First-principles data

Calculations on substitutional Zn next to substitutional Te in diamond cubic Si (Fd-3m, cubic) (charge +1, spin 1/2, about Cs symmetry, nucleus: Si with 4 Si at 2.35 to 2.36 Å, 3.78 Å from the atom with the most spin, mean of 2 alike) with hybrid DFT (HSE06) (remark: probably depends on the cell's size; the isotropic part lacks core polarization) yield a ²⁹Si HFC Axx (principal value of smallest magnitude) of -0.82 MHz, a median-magnitude eigenvalue of A(²⁹Si) of -0.87 MHz and a ²⁹Si A-tensor eigenvalue of greatest magnitude of -7.98 MHz.
With hybrid DFT (HSE06), we obtain for Si on the Al site next to Ga on the Al site in theta-Al2O3 (charge 0, spin 1/2, on the Al site with 4 O at a mean 1.77 Å and the Al site with 4 O at a mean 1.77 Å, about C1 symmetry, nucleus: Si with 4 O at 1.66 to 1.72 Å, part of the defect and with the most spin) (remark: this charge is never the stable one; the isotropic part lacks core polarization) a ²⁹Si HFC Axx (principal value of smallest magnitude) of -322 MHz, a median-magnitude eigenvalue of A(²⁹Si) of -322 MHz and a ²⁹Si A-tensor eigenvalue of greatest magnitude of -393 MHz.